Simulation summary

At the rev-vdW-DF2 level, the reaction SiH* → H* + Si* on Si-terminated hexagonal MoSi2(10-11) shows a Si-H separation at the saddle point for the dissociating bond of 1.64 Å, an imaginary frequency of the transition state (magnitude, rigid slab) of 442 cm-1, a net adsorbate charge at the transition state from Bader analysis of -0.18 e and a ZPE difference between transition state and initial state of -0.06 eV.